BaZrO3 perovskite, (001) film at +1% biaxial strain, space group Fmmm, pseudocubic axes a ≤ b by PBEsol on r2SCAN+rVV10 geometries (remark: not checked against measurements; its symmetry isn't settled) → ⟨Z*aa⟩ of Ba 2.75 e, ⟨Z*bb⟩ of Ba 2.73 e, mean barium Born dynamical charge along c 2.73 e, ⟨Z*aa⟩ of Zr 6.06 e, ⟨Z*bb⟩ of Zr 6.04 e, mean zirconium Born dynamical charge along c 6.22 e
perovskite BaTiO3 with 1 Ca substituting for Ti and 1 O vacancy per 8 formula units, most stable configuration found, fully relaxed, P1 symmetry, pseudocubic a ≤ b ≤ c by PBEsol on r2SCAN+rVV10 geometries (remark: not checked against measurements; a lower form of the perovskite cell exists; functionals give different space groups) → ⟨Z*aa⟩ of Ba 2.72 e, ⟨Z*bb⟩ of Ba 2.88 e, mean barium Born dynamical charge along c 2.73 e, ⟨Z*aa⟩ of Ti 6.15 e, ⟨Z*bb⟩ of Ti 4.86 e, mean titanium Born dynamical charge along c 5.16 e
RP-phase Ba2TiO4, (001) film at 0% biaxial strain, space group Fmm2, the ideal Ruddlesden-Popper cell's axes a ≤ b by PBEsol on r2SCAN+rVV10 geometries (remark: not checked against measurements) → ⟨Z*aa⟩ of Ba 2.69 e, ⟨Z*bb⟩ of Ba 2.69 e, mean barium Born dynamical charge along c 2.88 e, ⟨Z*aa⟩ of Ti 6.46 e, ⟨Z*bb⟩ of Ti 6.46 e, mean titanium Born dynamical charge along c 4.94 e
perovskite BaTiO3 with 2 Al for Ti and 1 O vacancy in 8 formula units, lowest arrangement found, stress-free, space group P4mm, pseudocubic axes a ≤ b ≤ c by PBEsol on r2SCAN+rVV10 geometries (remark: not checked against measurements) → ⟨Z*aa⟩ of Ba 2.68 e, ⟨Z*bb⟩ of Ba 2.68 e, mean barium Born dynamical charge along c 2.96 e, ⟨Z*aa⟩ of Ti 6.45 e, ⟨Z*bb⟩ of Ti 6.45 e, mean titanium Born dynamical charge along c 5.52 e